Simulation summary

According to PBEsol, trigonal As2Ga2InSb (P3m1, no. 156) has an elastic constant C44 of 28.36 GPa.